## stepped H-terminated 4H-SiC(0001) surface with bilayer-high steps, reaction SiH2Cl2(g) + H* → SiH2Cl* + HCl(g) (exchange with a surface group; the two bonds swap partners) at a surface C atom at a step's edge, cell cross-section 2.62 nm² parallel to the surface
r2SCAN+rVV10 results
zero-point correction to the activation barrier (from the adsorbed state): -0.12 eV
zero-point correction to the transition-state energy (relative to the separated reactants): -0.11 eV
zero-point correction to the adsorption energy before reaction: 0.01 eV
zero-point correction to the reaction energy (from the separated reactants to the separated products): -0.09 eV

## the gas-phase reaction Ga(tBu)Cl2 → GaCl2 + tBu
a collision-limit estimate on ωB97M-V//PBE0-D3(BJ) results
remark: not checked against measurements
log10 of an upper bound on the high-pressure rate constant in s⁻¹ (200 °C): -10.2
log10 of an upper bound on the high-pressure rate constant in s⁻¹ (300 °C): -5.0
log10 of an upper bound on the high-pressure rate constant in s⁻¹ (400 °C): -1.4

## adsorbate-free Ru(0001), band of the symmetric Ru-C stretch of CH3 bonded to three Ru (mixed with the skeletal bend at Ru bonded to C and 9 Ru; one mode per cell) at the reacting site before the step Me* + H* → CH4 (earlier: CH4 dissociates at a bond to H), cell covering 1.0 square nanometres
r2SCAN+rVV10 results
remark: not checked against measurements
infrared intensity (per cell, field normal to the surface): 0.5 km/mol

## amorphous Al2O3 with 7.2 OH/nm², reaction PH3 → PH2* + H*, cell footprint 1.11 nm²
optB88-vdW//r2SCAN+rVV10 results
remark: r2SCAN+rVV10 missed its lab check on barriers; includes a surface proton's move; one patch of a glass that a learned potential made; the slab has a lower form
activation barrier (from the adsorbed state): 2.28 eV

## Dy-substituted GaN in the zinc blende structure, with a Dy cation site fraction of 25%, zero stress, one Ga36Dy12N48 special quasirandom structure (SQS)
DFT (LDA) results
remark: not checked against measurements
energy relative to the wurtzite phase: 68.4 meV per formula unit

## aluminum substituted for titanium at the (113) twin boundary in C54-structured TiSi2, solute coverage of one atom per 0.72 nm², a < b < c setting
DFT-PBEsol results
remark: not checked against measurements; the fracture surfaces are metastable
Rice-Wang change in the work of separation per solute atom (negative if embrittling) (solute left where the cleavage finds it): -0.71 eV

## ZrKS2 (R-3m), structure optimized with r2SCAN
DFT-PBEsol results
remark: the lattice has imaginary phonons at 295 K in one or more functionals
product ρλ of resistivity and mean free path (constant mean free path, along a): 13.7 ×10⁻¹⁶ Ω m²
product ρλ of resistivity and mean free path (constant mean free path, along c): 204 ×10⁻¹⁶ Ω m²
product ρλ of resistivity and mean free path (constant mean free path, from the conductivity's mean over directions): 19.9 ×10⁻¹⁶ Ω m²

## zinc blende AlN with Yb on 8.33% of the cation sites, stress-free, one quasi-random Al44Yb4N48 cell
DFT (r2SCAN) results
remark: not checked against measurements
energy relative to the wurtzite phase: 60.6 meV per formula unit

## bare (100)-oriented TiN surface, ordered monolayer of the phosphonic acid C6H7O3P (R-PO(OH)2 → RPO3H* + ½ H2, R = phenyl), coverage 3.2 molecules nm⁻², 2 per surface cell
rev-vdW-DF2 results
remark: not checked against measurements
reaction energy per molecule (from the uncoated surface and the gas, negative if favourable): -3.25 eV
reaction energy per area (from the uncoated surface and the gas, negative if favourable): -10.4 eV/nm²
work function of the uncoated surface: 3.19 eV

## adsorbed HF + adsorbed O → adsorbed OH + adsorbed F over Mo(110)
rev-vdW-DF2 results
remark: this method missed its lab check; the top lies below the separated reactants or products
activation barrier from the separately adsorbed reactants: -0.02 eV

## isolated neutral Ca–Te atom pair, lowest electronic state obtained, classical binary collision, repulsive part of the potential only, calcium on tellurium at rest, incident energy in the lab frame
scalar-relativistic r2SCAN results
remark: not checked against measurements
nuclear stopping cross section (at 131 eV): 236 eV Å²
nuclear stopping cross section (at 394 eV): 417 eV Å²
nuclear stopping cross section (at 1314 eV): 695 eV Å²
nuclear stopping cross section (at 3942 eV): 1040 eV Å²

## clean tungsten (110) surface, reaction Hf(NMe2)4 → Hf(NMe2)3* + NMe2* (Hf(NMe2)4 = tetrakis(dimethylamido)hafnium) at a full inhibitor layer of isopropanol (bound by iPrOH → C3H7O* + ½ H2; 4.0 per nm²), less one molecule per cell,, cell footprint 1.48 nm²
r2SCAN+rVV10 results
remark: not checked against measurements; a product has no bond to the surface, and might desorb; includes a rearrangement of the surface; the inhibitors move aside, over an unknown barrier
reaction energy (from the separated reactants to the adsorbed products): -1.10 eV

## Be-doped rock-salt MgO (1 Be replacing Mg in 16 formula units), (111) film at +2% biaxial strain, space group Cm, pseudocubic axes a ≤ b ≤ c, single domain at 0 K and fixed strain
DFT-PBEsol results
remark: the same calculation in r2SCAN+rVV10 missed its lab check; r2SCAN+rVV10 misses the rise in permittivity seen in real (Be,Mg)O films
mean static permittivity: 11.2
static permittivity normal to the film: 11.0
static permittivity along a: 11.0
static permittivity along b: 11.3
static permittivity along c: 11.3

## WN/o-Hf0.5Zr0.5O2/WN stack in short circuit ((001)-oriented Pca2_1 film, N-terminated (0001) electrodes), 8 cation planes thick, ordered alloy, NiAs-type WN strained to fit the film, abrupt single-domain model, polarization counted from cubic fluorite, at the interface that the polarization points toward
r2SCAN+rVV10 results
remark: not checked against measurements; the electrode is strained by up to 7.2%; the relaxation didn't fully converge; an electrode reconstructed; the film reconstructed here
areal density of contacts from the film's O to the electrode's W: 3.8 per nm²
shortest length of contacts from the film's O to the electrode's W: 1.97 Å
mean length of contacts from the film's O to the electrode's W: 1.97 Å
areal density of contacts from the film's Hf to the electrode's N: 3.8 per nm²
shortest length of contacts from the film's Hf to the electrode's N: 2.18 Å
mean length of contacts from the film's Hf to the electrode's N: 2.18 Å

## tetragonal TiPbO3 (P4mm), copper incorporated on the lead sublattice, chemical potentials referenced to the elemental phases
hybrid DFT (HSE06) results
remark: not checked against measurements
formation energy with Fermi level in mid gap: 1.19 eV
most stable charge with Fermi level in mid gap: 0.00 e
formation energy with Fermi level at valence band top (charge +1): 0.89 eV
formation energy with Fermi level at valence band top (charge 0): 1.19 eV
formation energy with Fermi level at valence band top (charge -1): 3.50 eV

## the gas-phase reaction ZrCl4(PH3) → ZrCl4 + PH3
a collision-limit estimate on CCSD(T)//PBE0-D3(BJ) results
remark: not checked against measurements
log10 of an upper bound on the high-pressure rate constant in s⁻¹ (200 °C): 12.5

## amorphous HfO2 with 6.7 OH/nm², reaction [C4H9S]* + HfCp2Me2 → Me* + [C4H9S]Hf(C5H5)2Me (HfCp2Me2 = bis(cyclopentadienyl)dimethylhafnium) at a full inhibitor layer of butanethiol (bound by BuSH + OH* → C4H9S* + H2O; 3.3 per nm²), surface cell area 1.19 nm², p = 10 Pa
transition-state theory on optB88-vdW//r2SCAN+rVV10 results
remark: not checked against measurements; an unconfirmed saddle; one patch of a glass that a learned potential made; with estimated vibrations
Arrhenius activation energy of the reaction from the adsorbed state (250 °C): 1.26 eV
log10 of the rate constant of the reaction from the adsorbed state in s⁻¹ (250 °C): -1.0
log10 of the reverse rate constant in s⁻¹ (250 °C): 10.8
log10 of the reaction probability per collision (250 °C): -11.0

## ScAl3 (Pm-3m), free-standing (100) slab, 0.61 nm thick,, 3 atomic layers thick, Al-terminated top and bottom, top side covered with 6 ordered F adatoms per nm²
DFT (r2SCAN) results
height of F above the film's highest atom: 1.28 Å
shortest distance from adsorbed F to Al: 1.90 Å

## hydroxylated α-cristobalite SiO2(101) (single silanols, 4.9 OH/nm²), band of the scissor of CH2 bonded to two C (one mode per cell) at the reacting site after the step O-H* + Ru(EtCp)(dmpd) → O-Ru(EtCp)* + Hdmpd (dmpd = 2,4-dimethylpentadienyl), cell covering 1.6 square nanometres
DFT-PBEsol results
remark: not checked against measurements; the product may have lower forms
infrared intensity (per cell, field normal to the surface): 2.0 km/mol

## gas-phase dissociation SiH3(dmae) → SiH3 + dmae, dmae: 2-dimethylaminoethoxo
CCSD(T)//ωB97X-D3(BJ) results
remark: not checked against measurements
bond dissociation energy at 0 K: 4.79 eV

## gas-phase reaction AlH2(Me-amd) → AlH(CH3NC(CH2)NCH3) + H2, Me-amd: N,N'-dimethylacetamidinate
CCSD(T)//PBE0-D3(BJ) results
remark: the same calculation in ωB97M-V missed its lab check on main-group barriers
activation enthalpy at 298 K (one step): 213.1 kJ/mol

## antipolar orthorhombic (Pbca) Hf0.5Zr0.5O2 with Sc on 3.12% of the cation sites and Ta on 3.12% of the cation sites, stress-free, one quasi-random Hf15Zr15ScTaO64 cell
DFT-PBEsol results
remark: not checked against measurements
energy relative to the polar Pca21 phase: -13.9 meV per formula unit

## F⁺ elimination from ZrF2(OH)⁺ in vacuum to yield ZrF(OH)
ωB97M-V//ωB97X-D3(BJ) results
remark: not checked against measurements; a ground state's spin is unsure
dissociation energy at 0 K: 17.10 eV

## fifth transition state in the aqueous cleavage of the Si-N bond of Si(NH2)2F-NHSiH3 (a cluster model of silicon nitride) by HF, 6 further explicit waters, etchant at 1 mol/L, associative path; at this point: H transfer
B3LYP-D4/C-PCM results
Si-N distance (bond to the leaving group): 1.890 Å
magnitude of the imaginary frequency: 493 cm-1